Computed values

2,2,6,6-tetramethyl-3,5-heptanedione (enol) adsorbed on bare W(110), adsorbed as the whole molecule, 0.67 per square nanometre / vdW-DF2 / length of the shortest adsorbate-to-surface O-W bond: 2.11 Å